DFT results

Within r2SCAN+rVV10, the Rh2NiZn3(10-10) surface (space group P-3m1) (7.2 Å slab) is found to have a calculated band gap of 0.00 eV.

Within r2SCAN, the Ti2Mo3(100) surface (space group C2/m) (19.0 Å slab) is found to have an average nearest-neighbor distance ⟨dNN⟩ of 2.626 angstrom, a z_max − z_min of the slab's atomic positions of 17.55 angstrom and a shortest interatomic distance of 2.489 angstrom.

A neutral Vac_{S} center (next to 2 As) in a sheet of AsS2 (30-atom supercell, S-rich conditions) was studied in r2SCAN (remark: doubtful: it includes the strain energy of another functional's geometry), where its E_form equals 0.90 eV.

As2Sb2Te2Se (space group P21/m) was studied in LDA (remark: doubtful: it includes the strain energy of another functional's geometry), where its mixing energy relative to As2Sb2Te3 and As2Sb2Se3 in the R-3m structure equals 14.57 meV atom⁻¹.

Within HSE06, the (110) surface of Zr3RuO (space group Cmcm) (9.4 Å film) is found to have a density of states within about 0.2 eV of the Fermi energy of 0.584 states/eV per atom.

Within HSE06+D3(BJ), a two-dimensional crystal of WMo2ReSe8 (space group Pm) (number of layers: 1) is found to have a work function of 3.87 eV.

NbNi2 (space group Cmcm) was studied in LDA, where its density of states within about 0.2 eV of the Fermi energy equals 0.717 states/eV per atom.

Within PBEsol, MnFe3CoNi (space group P4mm) (remark: doubtful) is found to have a frequency of the lowest Γ-point optical mode (negative values denote imaginary frequencies) of 120.9 cm⁻¹.

Within r2SCAN, GeSb3 (space group R-3m) (remark: doubtful) is found to have an alloy formation energy referenced to the R-3m phases of antimony and germanium of 14.86 meV atom⁻¹.

Cs2TiClBr5 (space group I4mm) was studied in PBEsol, where its bulk modulus B equals 11 GPa.

Within v2-sregTM, the LaY4Al5(101) surface (space group P4/mmm) (10.6 Å slab) is found to have a work function of 3.50 eV.

Within r2SCAN, a Zn_{N} center in pyrite platinum pernitride (1 out of 16) is found to have a lattice parameter a of 4.928 angstrom, a mean dopant–nearest-neighbour distance of 1.782 angstrom and a change in average atomic volume of 6.353 %.

Within LDA, Pd substituting for Rh (site 1 of 2) in RhAl2 (space group P-62m) (16.7% Pd) is found to have a density of states within about 0.4 eV of the Fermi energy of 0.281 states/eV per atom.

the Ru2Rh3Pt4(100) surface (space group C2/m) (5.5 Å slab) was studied in r2SCAN+SOC, where its density of states within about 0.2 eV of the Fermi energy equals 1.370 states/eV per atom.

Within r2SCAN+D3(BJ), In2Al3GaSe6 (space group Cm) is found to have a formation energy per atom of -0.72 eV per atom.

Within HSE06, a neutral Ta_{Fe} center in Ta3Fe (space group Pm-3n) (calculated in a cell of 32 atoms) is found to have a density of states within about 0.4 eV of the Fermi energy of 0.549 states/eV per atom.

Cd4ZnS5 (space group I-4) was studied in PBEsol+D3(BJ), where its electron effective mass equals 0.13 m_0.

Within rev-vdW-DF2, In2Ga4Te3S3 (space group Cm) is found to have a formation energy per atom of -0.45 eV per atom.

the Mg6Y2Zr(11-20) surface (space group P6/mmm) (8.9 Å slab) was studied in r2SCAN, where its calculated band gap equals 0.00 eV.

Within PBEsol, zinc(II) selenide (space group Fm-3m) is found to have a density of states within about 0.4 eV of the Fermi energy of 0.376 states/eV per atom.

Within PBEsol, a Ni_{Zn} center in SrZnGa (space group P6_3/mmc) (1 out of 8) is found to have a density of states within about 0.4 eV of the Fermi energy of 0.673 states/eV per atom.

Within PBEsol, a neutral Ni_{P} center in Ti5Ni4P4 (space group P-1) (calculated in a cell of 26 atoms) (remark: doubtful: it relaxed to a cell whose proportions differ from the given one's by over 8%) is found to have a density of states within about 0.4 eV of the Fermi energy of 0.705 states/eV per atom.

A Nb_{Zr} center in CrTi2ZrN4 (space group P4/mmm) (1 out of 4) was studied in PBEsol, where its lattice parameter a equals 4.276 angstrom, its c lattice constant equals 4.282 angstrom, its mean dopant-site bond length (CN = 6) equals 2.118 angstrom and its change in average atomic volume equals -1.011 %.

Within r2SCAN, a Pb_{Tl} center in RbTlI2 (space group R-3m) (1 out of 7) is found to have a net μ_spin per cell of 1 Bohr magnetons and a largest local magnetic moment (spin contribution) of 0.504 Bohr magnetons.

the La2Pd6B(0001) surface (space group R-3m) (5.1 Å slab) was studied in r2SCAN+SOC (remark: doubtful), where its work function equals 3.53 eV.

Within HSE06, AcHO2 (space group P2_1/m) is found to have a calculated band gap of 4.71 eV.

Zr3Pd3GeSi2 (space group Imm2) was studied in SevenNet-l3i5 (machine-learned potential), where its isotropic shear modulus μ (Hill approximation) equals 32.34 GPa, its Young's modulus (Voigt–Reuss–Hill average) equals 89.68 GPa, its maximum zone-centre vibrational frequency of the computational cell equals 263.7 cm⁻¹, its VRH Poisson's ratio equals 0.386, its longitudinal acoustic velocity (polycrystalline average) equals 5.022 km s⁻¹ and its S-wave velocity of the polycrystalline material equals 2.162 km s⁻¹.

Within r2SCAN+D3(BJ), InAl3Te4 (space group P6_3mc) is found to have a lattice parameter a of 4.131 angstrom and a c lattice constant of 35.01 angstrom.

ErAu2Sn (space group I4/mmm) was studied in HSE12s, where its average volume per atom equals 21.2 Å3/atom.

Fe5AgPt3Ni (space group Pmm2) was studied in EAM (force field), where its average volume per atom equals 12.7 Å3/atom.

Within r2SCAN, FeNi7 (space group P4/mmm) is found to have a lattice parameter a of 4.955 angstrom and a c lattice constant of 3.480 angstrom.

NiAu2 (space group C2/m) was studied in r2SCAN, where its net magnetization equals 0.19 μB/atom.